Calculated properties

crystal  space group  system  functional  P displacement from the ideal lattice site [angstrom]
3C-CSi  F-43m, no. 216  substitutional phosphorus impurity at the carbon site (P_C), in the q = +1 charge state  r2SCAN  0.00